Relaxed structures from a DFT study of a Ga vacancy near the interface of Si3N4 on the polar faces of Al0.25Ga0.75N

They can include metastable forms and reference structures, such as a clean host or a free molecule. Learned potentials proposed many of the starting structures, and made any amorphous part.

A periodic cell (Al20Ga54H21N146Si50, charge +1), relaxed in r2SCAN:
291
Lattice="11.4786 0 0 -0.4415 11.4701 0 -0.3003 -0.2072 23.7841" pbc="T T T"
H 7.249 10.342 0.027
N 10.132 1.213 0.434
N 0.019 6.643 0.532
N 9.142 4.418 0.669
N 6.944 1.982 0.784
N 0.699 3.533 0.834
N 6.058 5.018 0.78
N 2.107 8.906 0.816
N 10.532 9.693 0.792
N 4.23 11.105 0.829
N 3.777 2.668 0.89
N 8.277 7.379 0.908
N 5.218 8.041 0.915
N 3.074 5.786 0.964
N 7.438 10.44 1.015
N 1.531 0.444 1.077
Al 0.301 1.712 1.25
Ga 8.69 2.52 1.224
Ga 10.117 7.876 1.322
Al 9.232 10.981 1.292
Ga 6.494 0.283 1.423
Ga 5.646 3.183 1.399
Ga 10.909 4.905 1.386
Ga 7.806 5.584 1.434
Ga 1.769 7.055 1.364
Ga 2.536 4.085 1.459
Al 4.739 6.263 1.45
Ga 6.967 8.64 1.534
Ga 3.873 9.324 1.497
Al 0.799 10.167 1.464
Ga 3.243 0.879 1.552
N 8.762 2.535 3.23
N 9.272 11.013 3.206
N 10.937 4.87 3.293
N 10.081 7.852 3.281
N 0.858 9.893 3.28
N 6.488 0.214 3.375
N 5.617 3.291 3.367
N 2.504 3.982 3.407
N 7.799 5.555 3.357
N 4.808 6.309 3.372
N 1.746 7.064 3.363
N 6.952 8.636 3.446
N 3.905 9.304 3.425
N 3.299 0.851 3.676
Ga 10.246 1.366 3.83
Ga 7.002 2.009 3.932
Ga 0.686 3.424 3.907
Ga 9.181 4.305 3.926
Al 3.02 5.789 3.911
Ga 10.586 9.687 3.891
Ga 7.489 10.468 3.947
Al 6.079 5.049 3.968
Ga -0.038 6.627 3.967
Ga 8.331 7.353 3.961
Al 5.23 8.06 4.009
Al 2.143 8.814 3.974
Ga 3.879 2.806 4.055
Ga 4.38 11.063 4.108
N 2.038 0.638 4.257
N 1.981 0.525 5.61
N 10.17 1.231 5.82
N 3.024 5.826 5.839
N 7.033 1.954 5.899
N 0.804 3.535 5.883
N 9.278 4.306 5.877
N 6.141 5.044 5.85
N -0.004 6.563 5.924
N 8.367 7.367 5.899
N 5.227 8.114 5.888
N 2.217 8.842 5.885
N 10.585 9.672 5.854
N 7.481 10.457 5.899
N 3.954 2.773 5.963
N 4.469 11.09 6.028
Al 6.634 0.206 6.547
Ga 0.403 1.766 6.505
Ga 8.815 2.503 6.481
Ga 5.741 3.275 6.549
Ga 2.589 4.053 6.53
Al 11.005 4.807 6.496
Ga 7.906 5.567 6.489
Ga 4.802 6.309 6.516
Al 1.748 7.077 6.481
Ga 10.143 7.878 6.512
Ga 7.013 8.646 6.494
Al 3.945 9.338 6.545
Ga 0.872 10.074 6.492
Ga 9.262 10.93 6.506
Ga 3.639 0.974 6.589
N 6.586 0.216 8.44
N 8.806 2.497 8.425
N 11.028 4.785 8.392
N 7.861 5.555 8.422
N 1.757 7.095 8.368
N 6.979 8.629 8.437
N 3.96 9.32 8.421
N 0.896 10.212 8.446
N 3.474 0.997 8.51
N 0.479 1.681 8.456
N 5.676 3.282 8.495
N 2.644 4.004 8.479
N 4.859 6.309 8.471
N 10.144 7.917 8.453
N 9.252 10.919 8.461
Ga 9.235 4.311 9.015
Ga -0.009 6.6 9.017
Ga 8.35 7.363 9.007
Al 5.261 8.081 9.034
Al 1.767 0.451 9.148
Ga 10.131 1.23 9.086
Ga 7.03 1.998 9.096
Al 3.94 2.764 9.107
Ga 0.875 3.515 9.117
Al 6.144 5.034 9.055
Ga 3.052 5.816 9.093
Ga 2.19 8.854 9.101
Ga 7.473 10.404 9.085
Ga 4.364 11.12 9.075
Ga 10.597 9.7 9.162
N 9.222 4.311 10.935
N 6.155 5 10.944
N 0.005 6.639 10.936
N 8.369 7.384 10.912
N 5.235 8.083 10.915
N 10.105 1.296 11.027
N 3.932 2.763 10.998
N 2.988 5.841 11.034
N 7.461 10.41 11.041
N 4.293 11.048 11.004
N 1.714 0.45 11.058
N 7.072 1.981 11.061
N 0.842 3.487 11.109
N 2.199 8.808 11.063
N 10.591 9.755 11.18
Ga 10.991 4.864 11.521
Ga 6.495 0.168 11.596
Al 0.384 1.7 11.642
Al 8.82 2.579 11.571
Ga 5.7 3.229 11.638
Ga 7.889 5.622 11.576
Ga 4.808 6.269 11.562
Ga 10.122 7.902 11.595
Ga 7.007 8.595 11.564
Al 3.951 9.264 11.604
Ga 3.498 0.965 11.707
Al 1.688 7.07 11.673
Ga 9.16 11.026 11.749
Ga 2.627 4.054 11.781
Ga 0.967 10.118 11.864
H 0.265 1.489 13.216
H 3.683 1.109 13.28
N 6.104 0.018 13.424
N 8.965 2.944 13.374
N 10.806 5.203 13.444
N 6.984 8.284 13.447
N 8.089 5.773 13.488
N 5.017 6.109 13.457
N 1.399 7.157 13.541
N 9.999 7.825 13.488
N 4.063 8.695 13.55
N 5.584 3.143 13.732
N 2.956 4.278 13.656
N 9.032 -0.002 13.794
N 1.578 9.837 13.807
H -0.006 4.538 13.871
Si 9.16 4.567 13.926
H 4.266 9.63 13.946
H 6.554 3.401 13.955
Si 8.401 7.42 14.004
Si 5.493 7.621 14.045
Si -0.209 6.845 14.113
Si 4.557 4.658 14.219
H 0.448 2.648 14.297
Si 2.387 8.347 14.314
H 9.332 10.975 14.35
Si 5.627 1.35 14.462
Si 6.968 11.183 14.488
Si 8.851 1.724 14.559
N 0.551 3.392 14.999
N 7.277 1.388 15.15
Si 2.171 3.902 15.12
Si 0.892 10.604 15.104
N 1.524 0.805 15.379
N 10.665 10.648 15.524
N 9.202 4.318 15.593
N 3.366 2.743 15.711
N 8.458 7.86 15.712
N 4.662 0.474 15.77
N 10.1 1.837 15.765
N 5.683 7.661 15.757
N 6.59 10.183 15.795
N -0.392 6.791 15.865
Si 10.616 3.458 16.026
N 4.702 4.841 15.952
N 2.803 8.047 16.003
Si -0.102 0.806 16.135
Si 3.021 1.182 16.144
H 9.031 5.108 16.201
N 1.941 5.257 16.247
Si 7.03 8.592 16.302
Si 9.794 7.58 16.748
N 1.272 10.016 16.745
Si 4.529 3.35 16.849
Si 4.363 7.931 16.751
Si 5.26 10.868 16.781
H 6.417 2.074 16.953
Si 0.488 5.752 17.006
Si 3.431 5.398 17.058
Si -0.38 10.192 17.145
N 4.233 9.58 17.388
N 11.062 4.21 17.471
Si 2.498 9.167 17.453
N 5.683 2.374 17.601
H 6.785 6.044 17.694
N 2.588 1.353 17.794
N 10.282 8.915 17.791
N -0.159 0.309 17.859
N 9.376 6.43 17.94
N 6.825 0.123 18.046
N 4.042 6.705 17.96
N 7.058 8.768 18.019
N 3.477 4.008 18.061
H 2.027 0.615 18.194
N 0.583 6.748 18.444
H 8.726 2.139 18.472
Si 7.903 5.994 18.649
Si 7.34 10.36 18.748
Si 2.653 2.735 18.798
Si 10.034 3.888 18.904
Si 5.888 1.277 19.028
N 9.615 2.205 18.964
N 8.323 4.429 19.204
Si 10.543 6.512 19.226
N 2.087 8.854 19.193
Si 10.333 0.682 19.259
N 8.95 10.67 19.357
Si 10.082 9.296 19.491
Si 6.465 8.125 19.58
Si 4.243 6.278 19.686
N 4.948 -0.063 19.834
N 1.276 3.029 19.83
Si 1.58 7.273 19.793
N 10.902 4.977 19.933
N 3.778 2.304 20.001
N 5.385 4.899 20.052
N 2.535 5.862 20.132
N 7.467 6.862 20.104
N 4.859 7.924 20.144
N 9.87 7.772 20.169
N 6.598 9.755 20.187
N 6.367 2.477 20.256
Si 7.071 4.051 20.298
N 2.108 0.319 20.373
Si 1.684 10.063 20.439
Si 1.1 4.659 20.464
N -0.06 9.889 20.453
Si 4.86 3.363 20.645
Si 3.738 0.742 20.665
Si 4.742 9.736 20.679
Si 1.092 1.598 20.906
N 10.949 0.943 20.985
H -0.423 10.701 20.966
Si 8.663 7.381 21.32
N 0.677 7.375 21.413
H 0.135 8.239 21.371
N 3.096 9.874 21.552
Si 7.22 10.094 21.781
N 8.319 0.293 21.992
N 7.308 4.331 22.041
N 0.749 4.836 22.183
N 9.518 6.038 22.215
N 8.172 8.751 22.182
H 7.51 0.845 22.301
Si 9.755 1.273 22.326
N 4.465 3.629 22.31
N 5.487 10.15 22.294
N 4.02 0.933 22.352
N 1.614 2.28 22.417
N 10.067 3.049 22.361
H 5.415 6.138 22.418
Si -0.19 6.251 22.493
Si 8.92 4.421 22.678
Si 5.724 4.748 22.807
Si 3.995 10.827 22.838
Si 3.374 2.39 22.933
Si 0.324 3.361 22.881
H 1.898 8.673 23.58
H 10.188 9.455 23.552
H 7.921 7.336 23.681
H 4.947 7.889 23.677

A periodic cell (Al20Ga54H21N146Si50, charge +2, net moment 1 μB), relaxed in r2SCAN:
291
Lattice="11.4786 0 0 -0.4415 11.4701 0 -0.3003 -0.2072 23.7841" pbc="T T T"
H 7.248 10.315 0.013
N 10.19 1.202 0.438
N 0.04 6.638 0.533
N 9.17 4.41 0.676
N 6.975 1.982 0.785
N 3.814 2.715 0.829
N 0.743 3.545 0.813
N 6.083 5.027 0.766
N 2.138 8.894 0.772
N 10.54 9.681 0.756
N 4.286 11.082 0.768
N 3.101 5.806 0.948
N 8.296 7.37 0.91
N 5.242 8.043 0.903
N 7.457 10.426 0.995
N 1.61 0.424 1.136
Ga 8.726 2.507 1.229
Al 0.348 1.731 1.318
Ga 10.13 7.86 1.316
Al 9.241 10.971 1.282
Ga 6.527 0.277 1.417
Ga 5.677 3.194 1.395
Ga 2.568 4.101 1.442
Ga 10.944 4.887 1.392
Ga 7.83 5.573 1.44
Al 4.765 6.271 1.446
Ga 1.789 7.054 1.357
Al 0.816 10.124 1.353
Ga 3.378 0.902 1.458
Ga 6.984 8.633 1.534
Ga 3.898 9.327 1.475
N 0.124 1.979 3.167
N 8.769 2.52 3.245
N 0.807 9.816 3.196
N 9.225 10.938 3.211
N 3.744 1.017 3.329
N 10.956 4.87 3.307
N 10.092 7.846 3.28
N 6.535 0.2 3.369
N 5.662 3.331 3.356
N 2.574 4.06 3.397
N 7.825 5.548 3.364
N 4.827 6.326 3.37
N 1.742 7.101 3.359
N 6.949 8.61 3.444
N 3.907 9.308 3.408
Ga 6.982 2.013 3.933
Ga 9.198 4.29 3.948
Al 3.051 5.829 3.922
Ga 10.525 9.661 3.925
Ga 10.046 1.219 3.958
Ga 3.903 2.804 4.018
Ga 0.812 3.576 3.985
Al 6.094 5.063 3.976
Ga -0.035 6.63 3.985
Ga 8.33 7.339 3.972
Al 5.227 8.067 4.012
Al 2.175 8.83 4.003
Ga 7.459 10.421 3.966
Ga 4.377 11.086 4.061
N 10.093 1.222 5.895
N 6.986 1.954 5.904
N 3.902 2.759 5.945
N 0.779 3.553 5.926
N 9.255 4.298 5.899
N 6.111 5.043 5.861
N 3.003 5.836 5.85
N -0.027 6.562 5.937
N 8.338 7.357 5.908
N 5.195 8.125 5.892
N 2.176 8.842 5.896
N 10.539 9.651 5.871
N 7.434 10.45 5.917
N 4.386 11.115 5.997
N 1.711 0.459 6.156
Al 6.566 0.207 6.539
Ga 8.757 2.503 6.516
Ga 5.683 3.265 6.544
Ga 2.573 4.053 6.544
Al 10.978 4.811 6.525
Ga 7.878 5.557 6.499
Ga 4.778 6.316 6.523
Al 1.726 7.083 6.496
Ga 10.111 7.869 6.529
Ga 6.981 8.638 6.506
Al 3.902 9.354 6.541
Ga 3.519 0.974 6.582
Ga 0.353 1.771 6.566
Ga 0.827 10.091 6.555
Ga 9.217 10.909 6.552
N 6.544 0.208 8.44
N 10.994 4.788 8.42
N 7.83 5.549 8.434
N 1.732 7.086 8.387
N 6.948 8.619 8.449
N 3.926 9.32 8.424
N 3.439 0.996 8.544
N 0.415 1.702 8.539
N 8.761 2.497 8.456
N 5.636 3.279 8.501
N 2.614 4 8.501
N 4.829 6.308 8.484
N 10.109 7.907 8.47
N 0.849 10.175 8.53
N 9.218 10.909 8.497
Ga 9.201 4.307 9.03
Ga -0.038 6.6 9.03
Ga 8.319 7.354 9.015
Al 5.228 8.082 9.035
Ga 10.084 1.229 9.118
Ga 6.987 1.99 9.095
Al 3.907 2.754 9.113
Ga 0.839 3.518 9.139
Al 6.113 5.029 9.055
Ga 3.025 5.809 9.098
Ga 2.16 8.845 9.122
Ga 7.434 10.399 9.087
Ga 4.323 11.12 9.077
Al 1.721 0.446 9.165
Ga 10.558 9.684 9.196
N 8.345 7.375 10.924
N 5.212 8.076 10.923
N 3.91 2.753 11.018
N 9.195 4.306 10.953
N 6.131 4.995 10.954
N -0.016 6.636 10.952
N 7.436 10.403 11.047
N 4.268 11.038 11.014
N 1.688 0.445 11.093
N 10.072 1.289 11.06
N 7.043 1.972 11.068
N 0.821 3.49 11.144
N 2.969 5.825 11.061
N 2.181 8.793 11.087
N 10.56 9.746 11.21
Ga 10.962 4.864 11.529
Ga 6.473 0.157 11.588
Al 8.79 2.574 11.582
Ga 5.682 3.222 11.623
Ga 7.867 5.617 11.582
Ga 4.792 6.267 11.557
Ga 10.097 7.895 11.602
Ga 6.986 8.59 11.562
Al 3.929 9.257 11.611
Ga 3.476 0.946 11.716
Al 0.353 1.697 11.659
Al 1.666 7.062 11.68
Ga 2.611 4.034 11.751
Ga 9.135 11.017 11.76
Ga 0.941 10.106 11.864
H 0.238 1.525 13.24
H 3.702 1.112 13.291
N 6.111 0.002 13.421
N 8.932 2.943 13.389
N 10.775 5.201 13.453
N 8.056 5.769 13.503
N 4.988 6.107 13.467
N 9.987 7.814 13.495
N 6.972 8.28 13.45
N 1.402 7.116 13.56
N 4.051 8.686 13.56
N 2.996 4.24 13.701
N 9.037 -0.013 13.8
N 5.594 3.135 13.755
N 1.56 9.806 13.812
H 6.578 3.374 13.939
H -0.039 4.532 13.869
Si 9.132 4.564 13.94
Si 8.389 7.415 14.01
H 4.251 9.622 13.954
Si -0.226 6.835 14.12
Si 5.483 7.63 14.05
H 0.451 2.672 14.294
Si 4.628 4.652 14.25
Si 2.38 8.331 14.324
Si 5.653 1.332 14.447
H 9.34 10.965 14.353
Si 6.976 11.165 14.482
Si 8.853 1.712 14.561
N 0.539 3.414 15.004
Si 0.891 10.597 15.102
N 7.281 1.37 15.153
Si 2.128 3.952 15.175
N 1.532 0.806 15.357
N 10.669 10.655 15.526
N 9.185 4.323 15.61
N 3.324 2.795 15.729
N 8.458 7.859 15.714
N 4.664 0.504 15.755
N 10.104 1.843 15.763
N 5.683 7.655 15.759
N 6.584 10.174 15.789
N -0.39 6.797 15.87
Si 10.6 3.468 16.036
N 4.738 4.845 15.969
N 2.805 8.044 16.013
Si -0.099 0.811 16.129
Si 3.028 1.179 16.11
H 9.024 5.12 16.212
N 1.952 5.292 16.264
Si 7.032 8.587 16.302
N 1.28 10.027 16.742
Si 9.797 7.59 16.752
Si 4.371 7.946 16.753
Si 5.273 10.878 16.777
H 6.442 2.079 16.935
Si 4.569 3.368 16.864
Si 0.482 5.772 17.019
Si 3.451 5.42 17.069
Si -0.37 10.202 17.148
N 4.235 9.598 17.371
N 11.076 4.219 17.47
Si 2.502 9.175 17.452
N 5.705 2.371 17.584
H 6.807 6.05 17.694
N 2.597 1.373 17.761
N 10.294 8.922 17.79
N -0.134 0.325 17.855
N 9.395 6.439 17.945
N 6.849 0.129 18.03
N 3.488 4.007 18.043
N 4.065 6.718 17.961
N 7.075 8.769 18.011
H 1.947 0.672 18.099
N 0.597 6.76 18.448
H 8.74 2.148 18.492
Si 7.923 5.998 18.652
Si 7.367 10.364 18.734
Si 2.667 2.733 18.796
Si 10.055 3.894 18.909
Si 5.917 1.276 19.023
N 9.64 2.212 18.963
N 8.351 4.433 19.198
Si 10.559 6.52 19.234
N 2.107 8.856 19.183
Si 10.354 0.691 19.263
N 8.974 10.678 19.348
Si 10.104 9.302 19.494
Si 6.498 8.13 19.578
Si 4.274 6.292 19.689
N 4.977 -0.06 19.811
N 1.301 3.033 19.825
Si 1.601 7.278 19.794
N 10.927 4.983 19.932
N 3.818 2.304 19.965
N 5.415 4.906 20.014
N 2.561 5.865 20.117
N 7.493 6.866 20.107
N 4.889 7.933 20.134
N 6.399 2.482 20.236
N 9.894 7.78 20.175
N 6.635 9.761 20.173
N 2.134 0.329 20.34
Si 7.108 4.051 20.297
N -0.032 9.895 20.446
Si 1.711 10.072 20.421
Si 1.123 4.665 20.462
Si 3.766 0.743 20.643
Si 4.892 3.373 20.614
Si 4.777 9.741 20.658
Si 1.114 1.596 20.897
N 10.976 0.942 20.982
H -0.394 10.708 20.96
Si 8.689 7.384 21.326
N 0.705 7.376 21.412
H 0.165 8.242 21.373
N 3.127 9.889 21.523
Si 7.254 10.104 21.77
N 8.35 0.298 21.99
N 7.337 4.331 22.035
N 0.78 4.835 22.174
N 9.544 6.037 22.215
N 8.204 8.761 22.178
H 7.54 0.85 22.297
N 4.053 0.945 22.325
Si 9.788 1.27 22.345
N 4.494 3.651 22.267
N 5.523 10.155 22.262
N 1.64 2.269 22.407
N 10.095 3.048 22.36
H 5.453 6.146 22.394
Si -0.164 6.248 22.494
Si 8.948 4.416 22.683
Si 5.753 4.757 22.796
Si 4.041 10.832 22.802
Si 3.412 2.416 22.893
Si 0.353 3.361 22.877
H 1.948 8.629 23.539
H 10.12 9.423 23.521
H 7.935 7.318 23.683
H 4.974 7.889 23.665

A periodic cell (Al20Ga54H21N146Si50, charge +1, net moment 2 μB), relaxed in r2SCAN:
291
Lattice="11.4786 0 0 -0.4415 11.4701 0 -0.3003 -0.2072 23.7841" pbc="T T T"
H 7.242 10.316 0.017
N 10.183 1.201 0.438
N 0.04 6.636 0.536
N 9.169 4.409 0.679
N 6.973 1.98 0.784
N 3.813 2.711 0.836
N 0.746 3.544 0.813
N 6.083 5.023 0.772
N 2.136 8.892 0.779
N 10.535 9.677 0.761
N 4.281 11.084 0.775
N 3.102 5.805 0.94
N 8.296 7.368 0.916
N 5.241 8.042 0.91
N 7.454 10.425 0.999
N 1.603 0.421 1.06
Ga 8.723 2.502 1.243
Al 0.358 1.717 1.314
Ga 10.132 7.859 1.328
Al 0.816 10.141 1.347
Al 9.241 10.969 1.291
Ga 6.523 0.278 1.431
Ga 5.674 3.187 1.409
Ga 10.947 4.88 1.401
Ga 7.83 5.571 1.45
Ga 1.793 7.052 1.365
Ga 3.345 0.896 1.476
Ga 2.571 4.102 1.453
Al 4.761 6.27 1.454
Ga 6.984 8.632 1.542
Ga 3.895 9.329 1.487
N 0.135 1.966 3.154
N 0.804 9.8 3.192
N 9.227 10.936 3.214
N 3.73 1.014 3.339
N 8.769 2.516 3.251
N 10.96 4.864 3.312
N 10.093 7.842 3.286
N 6.538 0.198 3.377
N 5.663 3.33 3.364
N 2.577 4.059 3.402
N 7.826 5.546 3.37
N 4.827 6.325 3.375
N 1.744 7.1 3.364
N 3.908 9.31 3.414
N 6.951 8.609 3.45
Ga 6.984 2.011 3.943
Al 3.05 5.826 3.933
Ga 10.529 9.661 3.938
Ga 10.066 1.219 3.962
Ga 3.901 2.791 4.03
Ga 0.819 3.551 3.99
Ga 9.203 4.284 3.952
Al 6.094 5.06 3.983
Ga -0.032 6.623 3.991
Ga 8.332 7.338 3.98
Al 5.226 8.069 4.018
Al 2.177 8.832 4.016
Ga 7.462 10.424 3.973
Ga 4.369 11.099 4.075
N 10.1 1.224 5.897
N 6.992 1.955 5.911
N 0.781 3.548 5.928
N 9.257 4.297 5.903
N 6.114 5.042 5.868
N 3.004 5.838 5.858
N -0.025 6.558 5.943
N 8.343 7.357 5.915
N 5.198 8.124 5.898
N 2.178 8.841 5.902
N 10.544 9.65 5.877
N 7.434 10.451 5.923
N 1.721 0.459 5.989
N 3.906 2.758 5.954
N 4.388 11.116 6.006
Al 6.56 0.208 6.541
Ga 0.419 1.712 6.527
Ga 8.771 2.496 6.516
Ga 5.679 3.258 6.546
Ga 2.573 4.047 6.54
Al 10.986 4.801 6.524
Ga 7.881 5.556 6.5
Ga 4.779 6.316 6.524
Al 1.726 7.092 6.499
Ga 10.123 7.876 6.53
Ga 6.984 8.64 6.507
Al 3.9 9.359 6.54
Ga 0.852 10.172 6.52
Ga 9.225 10.913 6.547
Ga 3.445 0.954 6.555
N 6.549 0.208 8.444
N 10.995 4.79 8.423
N 7.832 5.55 8.438
N 1.733 7.085 8.392
N 3.928 9.32 8.427
N 3.447 1 8.547
N 0.417 1.703 8.537
N 8.763 2.498 8.46
N 5.641 3.281 8.507
N 2.617 4.001 8.503
N 4.831 6.309 8.489
N 10.111 7.906 8.474
N 6.95 8.619 8.453
N 0.852 10.174 8.53
N 9.221 10.91 8.498
Ga 9.204 4.306 9.027
Ga -0.036 6.6 9.026
Ga 8.322 7.356 9.012
Al 5.228 8.085 9.033
Al 1.726 0.449 9.142
Ga 10.099 1.233 9.107
Ga 6.991 1.99 9.091
Al 3.909 2.746 9.103
Ga 0.839 3.508 9.125
Al 6.115 5.029 9.053
Ga 3.025 5.808 9.093
Ga 2.154 8.853 9.111
Ga 7.44 10.401 9.082
Ga 4.318 11.13 9.065
Ga 10.571 9.687 9.182
N 8.347 7.377 10.925
N 5.214 8.077 10.924
N 3.912 2.757 11.018
N 9.197 4.307 10.954
N 6.134 4.999 10.955
N -0.015 6.638 10.954
N 7.439 10.402 11.046
N 4.271 11.037 11.012
N 1.694 0.449 11.094
N 10.074 1.291 11.06
N 7.044 1.972 11.07
N 0.823 3.494 11.143
N 2.971 5.828 11.062
N 2.183 8.793 11.087
N 10.562 9.748 11.21
Ga 10.965 4.864 11.523
Ga 6.474 0.154 11.582
Al 0.357 1.7 11.649
Al 8.792 2.572 11.578
Ga 5.684 3.224 11.615
Ga 7.871 5.618 11.578
Ga 4.793 6.268 11.553
Ga 10.1 7.899 11.598
Ga 6.988 8.592 11.559
Al 3.929 9.259 11.603
Ga 3.483 0.948 11.703
Ga 2.61 4.035 11.738
Al 1.668 7.065 11.676
Ga 9.14 11.018 11.746
Ga 0.943 10.112 11.85
H 0.24 1.539 13.235
H 3.755 1.128 13.287
N 6.11 -0.009 13.418
N 8.931 2.945 13.388
N 10.774 5.203 13.452
N 8.056 5.77 13.503
N 4.987 6.109 13.467
N 9.987 7.814 13.496
N 6.972 8.281 13.451
N 1.403 7.116 13.562
N 4.051 8.686 13.561
N 2.994 4.248 13.701
N 9.032 -0.008 13.803
N 5.592 3.139 13.751
N 1.56 9.807 13.816
H 6.576 3.372 13.938
H -0.039 4.533 13.865
Si 9.132 4.564 13.936
H 4.252 9.624 13.949
Si 8.389 7.416 14.008
Si 5.482 7.632 14.049
Si -0.226 6.836 14.118
Si 4.63 4.652 14.249
H 0.449 2.674 14.289
Si 2.38 8.334 14.323
Si 5.632 1.326 14.43
H 9.335 10.968 14.351
Si 6.972 11.169 14.481
Si 8.844 1.713 14.559
N 0.538 3.413 15.005
N 7.268 1.373 15.144
Si 0.89 10.597 15.103
Si 2.127 3.951 15.175
N 1.527 0.806 15.357
N 10.667 10.654 15.53
N 9.184 4.325 15.608
N 3.324 2.792 15.719
N 8.457 7.861 15.715
N 4.657 0.499 15.753
N 10.098 1.844 15.763
N 5.682 7.657 15.759
N 6.582 10.177 15.791
N -0.391 6.798 15.87
Si 10.597 3.468 16.034
N 4.736 4.845 15.968
N 2.803 8.044 16.014
Si -0.104 0.811 16.128
Si 3.023 1.18 16.109
H 9.025 5.124 16.208
N 1.95 5.291 16.265
Si 7.03 8.59 16.302
N 1.279 10.03 16.746
Si 9.796 7.592 16.753
Si 4.369 7.946 16.754
Si 5.269 10.88 16.776
H 6.432 2.072 16.928
Si 4.563 3.366 16.859
Si 0.48 5.773 17.018
Si 3.451 5.419 17.07
Si -0.371 10.204 17.152
N 4.234 9.597 17.373
N 11.072 4.22 17.468
Si 2.5 9.175 17.454
N 5.699 2.368 17.58
H 6.806 6.051 17.693
N 2.595 1.375 17.76
N 10.292 8.924 17.792
N -0.138 0.327 17.857
N 9.393 6.441 17.946
N 6.845 0.13 18.031
N 3.487 4.006 18.041
N 4.064 6.718 17.962
N 7.073 8.771 18.013
H 1.956 0.669 18.106
N 0.595 6.761 18.448
H 8.733 2.149 18.501
Si 7.92 5.999 18.652
Si 7.363 10.366 18.736
Si 2.667 2.734 18.796
Si 10.052 3.895 18.908
Si 5.91 1.279 19.023
N 9.637 2.214 18.963
N 8.347 4.434 19.198
Si 10.557 6.521 19.235
N 2.104 8.856 19.185
Si 10.353 0.693 19.268
N 8.971 10.68 19.348
Si 10.101 9.304 19.496
Si 6.496 8.133 19.581
Si 4.273 6.292 19.691
N 4.973 -0.058 19.811
N 1.297 3.035 19.82
Si 1.599 7.278 19.797
N 10.924 4.984 19.93
N 3.818 2.304 19.964
N 5.413 4.907 20.014
N 2.559 5.866 20.117
N 7.49 6.867 20.106
N 4.887 7.934 20.135
N 6.397 2.484 20.233
N 9.891 7.781 20.175
N 6.631 9.763 20.175
N 2.133 0.331 20.34
Si 7.106 4.053 20.301
N -0.034 9.898 20.445
Si 1.71 10.074 20.424
Si 1.119 4.664 20.463
Si 3.764 0.744 20.648
Si 4.89 3.374 20.618
Si 4.773 9.745 20.662
Si 1.114 1.599 20.9
N 10.975 0.943 20.984
H -0.396 10.712 20.96
Si 8.688 7.383 21.329
N 0.702 7.377 21.412
H 0.163 8.243 21.374
N 3.125 9.891 21.524
Si 7.25 10.107 21.774
N 8.347 0.299 21.991
N 7.337 4.331 22.037
N 0.776 4.838 22.172
N 9.542 6.037 22.215
N 8.2 8.761 22.174
H 7.542 0.844 22.323
N 4.053 0.946 22.326
N 4.494 3.649 22.27
N 5.518 10.157 22.263
Si 9.786 1.269 22.358
N 1.646 2.282 22.398
N 10.096 3.048 22.361
H 5.454 6.14 22.397
Si -0.165 6.249 22.503
Si 8.949 4.414 22.69
Si 5.752 4.753 22.807
Si 4.037 10.835 22.813
Si 3.41 2.414 22.903
Si 0.357 3.363 22.881
H 1.949 8.628 23.547
H 10.118 9.421 23.526
H 7.935 7.313 23.689
H 4.972 7.888 23.673
